{"formula": "a-SiO2 slab with 4.1 surface OH per nm²", "case": "reaction O-H* + Y(MeCp)3 → O-Y(MeCp)2* + MeCpH (Y(MeCp)3 = tris(methylcyclopentadienyl)yttrium), supercell area of 1.45 nm²", "xc": "HSE06-D3(BJ)//r2SCAN+rVV10", "remark": "r2SCAN+rVV10 missed its lab check on barriers; one patch of a glass that a learned potential made; the slab has a lower form", "activation barrier (from the adsorbed state) [eV]": 0.57, "transition-state energy (relative to the separated reactants) [eV]": -0.86}
{"formula": "bare W(110)", "case": "reaction C2H5S2* → C2H5S* + S* at a full inhibitor layer of 1,2-ethanedithiol (bound by ethanedithiol → C2H5S2* + ½ H2; 3.4 per nm²), 1.48 nm² cell", "xc": "r2SCAN+rVV10", "remark": "this method missed its lab check on layers' densities and losses", "activation barrier [eV]": 0.22}
{"formula": "clean TiN(100)", "case": "reaction C6H9* + H2 → BuCCH + H* at a full inhibitor layer of 1-hexyne (bound by BuCCH → C6H9* + ½ H2; 5.6 per nm²), supercell area of 1.78 nm²", "xc": "RPBE//r2SCAN+rVV10", "remark": "r2SCAN+rVV10 missed its lab check on layers' densities and losses", "activation barrier (from the adsorbed state) [eV]": 0.82, "transition-state energy (relative to the separated reactants) [eV]": 0.89, "reaction energy (from the separated reactants to the adsorbed products) [eV]": 0.88, "reaction energy (from the separated reactants to the separated products) [eV]": -0.07, "reaction energy (from the separated reactants to the separated products, with the surface annealed) [eV]": -0.84, "desorption energy of the gaseous product [eV]": -0.96}
{"formula": "Ru(0001) at full monolayer H* coverage on fcc sites", "case": "reaction RuCp2 → C10H9Ru* + H* (by C-H scission; RuCp2 = bis(cyclopentadienyl)ruthenium), supercell area of 1.01 nm²", "xc": "RPBE//r2SCAN+rVV10", "remark": "r2SCAN+rVV10 missed its lab check on barriers", "activation barrier (from the adsorbed state) [eV]": 2.13, "transition-state energy (relative to the separated reactants) [eV]": 2.38}
{"formula": "a-HfO2 (6.7 OH nm⁻²) bearing Ru(chd)(CO)2* from Ru(chd)(CO)3 → Ru(chd)(CO)2* + CO", "case": "reaction Ru(chd)(CO)2* + H2 → Ru(chd)(CO)(H2)* + CO, supercell area of 1.19 nm²", "xc": "rev-vdW-DF2//r2SCAN+rVV10", "remark": "not checked against measurements; one patch of a glass that a learned potential made", "activation barrier (from the adsorbed state) [eV]": 1.51, "transition-state energy (relative to the separated reactants) [eV]": 1.42, "reaction energy (from the separated reactants to the adsorbed products) [eV]": 1.42, "reaction energy (from the separated reactants to the separated products) [eV]": 1.62, "desorption energy of the gaseous product [eV]": 0.20}
{"formula": "silicon (100)-(2×1) surface in which every dimer carries one NH2 group and one hydrogen atom (NH2 always on the same side of the row)", "case": "reaction Si-H* + Ru(dmbd)(CO)3 → Si-Ru(CO)3(dmbd·H)* (Ru(dmbd)(CO)3 = tricarbonyl(2,3-dimethylbutadiene)ruthenium), supercell area of 1.18 nm²", "xc": "r2SCAN+rVV10", "remark": "this method missed its lab check on barriers; the saddle may be that of another motion", "activation barrier (from the adsorbed state) [eV]": 1.62, "transition-state energy (relative to the separated reactants) [eV]": 1.00}
{"formula": "amorphous Si3N4 surface with 4.3 NH2 nm⁻² and 4.3 NH nm⁻²", "case": "reaction [C5H7O2]* + Mo(C6H6)2 → [C5H7O2]Mo(C6H6)* + C6H6 at a full inhibitor layer of acetylacetone (enol) (bound by Hacac + NH2* → C5H7O2* + NH3; 3.4 per nm²), supercell area of 1.16 nm²", "xc": "r2SCAN+rVV10", "remark": "not checked against measurements; from a constrained structure, not a true saddle; its edge-sharing tetrahedra may be unusually reactive; one patch of a glass that a learned potential made; the slab has a lower form; the top may be a constrained point on the way into the layer", "activation barrier (from the adsorbed state) [eV]": 1.71}
{"formula": "Mo native oxide, modeled as a-MoO3 with 4.1 OH/nm²", "case": "reaction Ru(PhEt)(Et-chd) → C16H21Ru* + H* (by C-H scission; Ru(PhEt)(Et-chd) = (1-ethyl-1,4-cyclohexadiene)(ethylbenzene)ruthenium), supercell area of 1.46 nm²", "xc": "rev-vdW-DF2//r2SCAN+rVV10", "remark": "r2SCAN+rVV10 missed its lab check on barriers; a lower path may exist; from a constrained structure, not a true saddle; its electronic state is in doubt; one patch of a glass that a learned potential made", "activation barrier (from the adsorbed state) [eV]": 1.49, "transition-state energy (relative to the separated reactants) [eV]": -0.36}
{"formula": "non-crystalline RuO2 skin on Ru(0001) carrying 3.8 OH groups per nm² (native oxide of ruthenium, modelled)", "case": "reaction hexyne → C6H9* + H* (by C-H scission; hexyne = 3-hexyne), supercell area of 1.57 nm²", "xc": "optB88-vdW//r2SCAN+rVV10", "remark": "r2SCAN+rVV10 missed its lab check on barriers; its electronic state is in doubt; one patch of a glass that a learned potential made", "activation barrier (from the adsorbed state) [eV]": 1.24, "transition-state energy (relative to the separated reactants) [eV]": 0.01}
{"formula": "bare TaN(100), cubic phase, distorted", "case": "reaction Ru(C6H6)(chd) → C12H13Ru* + H* (by C-H scission, on the surface's metal atoms; Ru(C6H6)(chd) = (benzene)(1,3-cyclohexadiene)ruthenium), supercell area of 1.54 nm²", "xc": "rev-vdW-DF2//r2SCAN+rVV10", "remark": "r2SCAN+rVV10 missed its lab check on barriers; a higher saddle may lie on the way; a lower path may exist; a structure isn't fully relaxed; crowded by its periodic images; its electronic state is in doubt; the adsorbed molecule has a nearly broken bond; the ideal slab's distortion is peculiar to this cell", "activation barrier (from the adsorbed state) [eV]": 1.61}
{"formula": "amorphous TiO2 with adsorbed O-Ru(EtCp)* (OH density 4.1 per nm²) from the reaction of Ru(EtCp)(NC4H4) with O-H* that releases pyrrole (C4H4NH)", "case": "reaction Ru(EtCp)* + H2 → RuH* + EtCpH, supercell area of 1.46 nm²", "xc": "HSE06-D3(BJ)//r2SCAN+rVV10", "remark": "not checked against measurements; from a constrained structure, not a true saddle; one patch of a glass that a learned potential made", "activation barrier (from the adsorbed state) [eV]": 1.74, "transition-state energy (relative to the separated reactants) [eV]": 1.45}